Computed values

Q: What does evGW0@r2SCAN give for Mo3Se4Te2 (space group P3m1, no. 156) (at p = 3 GPa)?
A: The calculated bandgap energy is 1.18 eV.

Task: estimate the r²SCAN result for Ag2Bi2ZrO4Se2 (space group I4/mmm, no. 139) ((001) plane strained biaxially by -0.75%).
Answer: lattice parameter along the a axis 3.804 Å, length of lattice vector c 25.06 Å, crystal density 8.673 g/cc, mean nearest-neighbor separation 2.446 Å, minimum first-shell coordination distance d_min of O 2.271 Å and distance from O to its farthest first-shell neighbor 2.689 Å

Task: estimate the PBEsol result for Be2Si2PAs3 (space group C2).
Answer: formation enthalpy -0.24 eV per atom

Task: estimate the PBEsol result for CrNiGe (space group P63/mmc, no. 194) (remark: not the ground state).
Answer: calculated bandgap energy 0.00 eV